{"formula": "W substituting for Al at the coincidence interface of Al-terminated θ-CuAl2(001) with Ti(0001)", "case": "one solute atom per 1.08 nm², matched at 3:15 surface cells, rotated by 15°, Ti strained by 0.1% and -3.6%", "xc": "DFT-r2SCAN", "remark": "not checked against measurements; an idealized interface, with no sites tried inside the Ti; the partner has distorted; the host has moments that may be an artifact; the interface was relaxed in a higher electronic state", "E_seg,min (from a substitutional site in bulk CuAl₂, negative if bound) [eV]": -0.86}